[PBEsol+SOC] rock-salt plutonium monoantimonide, +0.75% biaxial strain in the (001) plane: electronic DOS in a window of about ±0.2 eV centered on the Fermi energy = 3.493 states/eV per atom, highest spin moment of any atom = 4.631 Bohr magnetons, magnitude of the largest atomic orbital magnetic moment = 3.006 Bohr magnetons [observed: unstrained PuSb (Fm-3m): ordered moment 0.63 μB (for Pu)]
[LDA] TiNb2TaC4 [P2/m]: electronic DOS in a window of about ±0.2 eV centered on the Fermi energy = 0.344 states/eV per atom
[r2SCAN] Co5Ru4 [I4/mmm]: electronic DOS in a window of about ±0.2 eV centered on the Fermi energy = 0.886 states/eV per atom, spin polarisation in the vicinity of the Fermi level = -18.26 %, highest spin moment of any atom = 1.950 Bohr magnetons
[PBEsol] NbRu2Zn [Fm-3m]: electronic DOS in a window of about ±0.2 eV centered on the Fermi energy = 0.873 states/eV per atom, average electron speed at the Fermi level = 3.549 10⁵ m/s, VRH shear modulus G = 89.49 GPa, E_Hill = 239.1 GPa, second-order elastic constant C11 = 323.8 GPa, second-order elastic constant C12 = 202.3 GPa
[HSE06] Nb2N (diniobium nitride) [I41/amd]: electronic DOS in a window of about ±0.2 eV centered on the Fermi energy = 0.360 states/eV per atom
[TASK] VMo4Sn [Cmmm], at 3 GPa: electronic DOS in a window of about ±0.2 eV centered on the Fermi energy = 0.870 states/eV per atom
[HSE06] RhCu7 [Fm-3m], -1% biaxial strain in the (001) plane: electronic DOS in a window of about ±0.2 eV centered on the Fermi energy = 0.308 states/eV per atom, energy difference ΔE with respect to the unstrained lattice = 0.804 meV per atom, average in-plane stress (σ_xx + σ_yy)/2 (tensile > 0) = -1.229 GPa
[PBEsol] AuCuIn2Bi4 [P3m1], -1% biaxial strain in the (0001) plane: electronic DOS in a window of about ±0.2 eV centered on the Fermi energy = 0.470 states/eV per atom, energy difference ΔE with respect to the unstrained lattice = 1.057 meV per atom, average in-plane stress (σ_xx + σ_yy)/2 (tensile > 0) = -0.620 GPa
[HSE06] Zr2TiCu3 [P4/mmm]: electronic DOS in a window of about ±0.2 eV centered on the Fermi energy = 0.412 states/eV per atom, spin polarisation in the vicinity of the Fermi level = -9.34 %, highest spin moment of any atom = 1.013 Bohr magnetons
[AM05] Ti2BN [Cmcm], +3% uniaxial strain along [010], other dimensions held: electronic DOS in a window of about ±0.2 eV centered on the Fermi energy = 0.379 states/eV per atom
[rev-vdW-DF2] Co3Cu3Sn2 [Pmmm]: electronic DOS in a window of about ±0.2 eV centered on the Fermi energy = 0.941 states/eV per atom, spin polarisation in the vicinity of the Fermi level = -43.46 %, highest spin moment of any atom = 0.729 Bohr magnetons
[PBEsol] Nb4Zn3 [P6/mmm], on the lattice of Nb4Al3 (remark: doubtful): electronic DOS in a window of about ±0.2 eV centered on the Fermi energy = 0.654 states/eV per atom
[LDA+SOC] Cd3PbS3Se [P4/mmm]: electronic DOS in a window of about ±0.2 eV centered on the Fermi energy = 0.161 states/eV per atom
[LAK] PuRh3 [Pm-3m], +2% biaxial strain in the (110) plane: electronic DOS in a window of about ±0.2 eV centered on the Fermi energy = 4.210 states/eV per atom, average electron speed at the Fermi level = 1.047 10⁵ m/s
[PBEsol] Ti7Te [Fm-3m], at 9 GPa: electronic DOS in a window of about ±0.2 eV centered on the Fermi energy = 1.233 states/eV per atom
[HSEsol] SrCuAsF [P4/nmm]: electronic DOS in a window of about ±0.2 eV centered on the Fermi energy = 0.292 states/eV per atom